First-principles data

DFT (r2SCAN) gives Ba2CoAsO6 [R-3m, No. 166] a ΔH_f of -2.17 eV atom⁻¹. DFT (r2SCAN) predicts that CaYRh2 [P4/mmm] has a ΔH_f of -0.63 eV atom⁻¹. DFT (r2SCAN) predicts that YCu2O4 [I41/a, No. 88] has a ΔH_f of -1.91 eV atom⁻¹. DFT (r2SCAN) predicts that NiPt2Zn [P4/mmm, No. 123] has a ΔH_f of -0.36 eV atom⁻¹. DFT (r2SCAN) gives MnFeGe [P4/nmm] a ΔH_f of -0.13 eV atom⁻¹. DFT (r2SCAN) gives Ni3Zn2Si [P-3m1] a ΔH_f of -0.35 eV atom⁻¹. hybrid DFT (HSE06) predicts that Rb3P7 [P41] has a ΔH_f of -0.45 eV atom⁻¹. r²SCAN+rVV10 predicts that Cs3As2Cl9 [R3m, No. 160] has a ΔH_f of -1.60 eV atom⁻¹.